monoclinic LiCo2P5O15 (Pc)
functional: r²SCAN+U
volume: 11.9 Å³/atom

cubic Ru2FeSn (Fm-3m)
functional: r²SCAN+rVV10
formation energy: -0.12 eV/atom

hcp Co (P6_3/mmc), spin-unpolarized
functional: r²SCAN
formation energy: 0.54 eV/atom
experiment: Co (face-centered cubic, Fm-3m): formation enthalpy = 0.11 kcal/mol, or 0.00477 eV/atom (298 K, relative to hexagonal Co)

orthorhombic PbTi2O6(010) (Pbcn)
functional: r²SCAN+rVV10
surface energy: 1.30 J/m2

triclinic SrGa2(SeO3)4 (P-1), spin-unpolarized
functional: HSE06
formation energy: -1.38 eV/atom

LaNi2In2 (C2/m), (310) surface
functional: r²SCAN
remark: on (310), with the saddle 0.27 eV below the gas
barrier to splitting gaseous H2O in r2SCAN: 0.00 eV

double perovskite La2NiIrO6
functional: r²SCAN+U
formation energy: -2.49 eV/atom

BaZnO2 (P3121)
functional: the study of doping limits (r²SCAN, against HSE06's band edges)
p-type doping limit above the valence-band top: 0.46 eV